First-principles data

## electron attachment to an isolated SiCl(NCO) molecule with dissociation into neutral SiCl and the NCO⁻ anion
B2GP-PLYP-D3(BJ)//ωB97X-D3(BJ) results
remark: not checked against measurements
thermochemical threshold at 0 K: 1.22 eV

## the gas-phase dissociative electron attachment e⁻ + GeF(OH) → Ge(OH)⁻ + F
PBE0-D3(BJ)//ωB97X-D3(BJ) results
remark: not checked against measurements
thermochemical threshold at 0 K: 4.86 eV

## the gas-phase dissociative electron attachment e⁻ + IrOF2 → IrF2⁻ + O
r2SCAN-D4//ωB97X-D3(BJ) results
remark: not checked against measurements
thermochemical threshold at 0 K: 2.05 eV

## gas-phase dissociative ionization e⁻ + Ta(NtBu)(NEtMe)3 → Ta(NtBu)(NEtMe)2 + NEtMe⁺ (rearranged) + 2 e⁻
PBE0-D3(BJ)//ωB97X-D3(BJ) results
remark: not checked against measurements
thermochemical threshold at 0 K: 9.16 eV

## gas-phase ion-pair formation e⁻ + V(NEtMe) → V⁻ + NEtMe⁺ (rearranged) + e⁻
PBE0-D3(BJ)//ωB97X-D3(BJ) results
remark: not checked against measurements
thermochemical threshold at 0 K: 7.76 eV

## gas-phase dissociative ionization e⁻ + GeMe3Br → GeMe2Br + CH3⁺ + 2 e⁻
PBE0-D3(BJ)//ωB97X-D3(BJ) results
remark: not checked against measurements
thermochemical threshold at 0 K: 13.28 eV

## gas-phase reaction e + BF → F⁺ + B + 2e
CCSD(T)//ωB97X-D3(BJ) results
remark: not checked against measurements
thermochemical threshold at 0 K: 25.08 eV

## neutral loss of NH<sub>2</sub> on electron ionization of gaseous MgF(NH<sub>2</sub>) (products: MgF⁺ + NH<sub>2</sub> + 2 e⁻)
CCSD(T)//ωB97X-D3(BJ) results
remark: not checked against measurements
thermochemical threshold at 0 K: 11.37 eV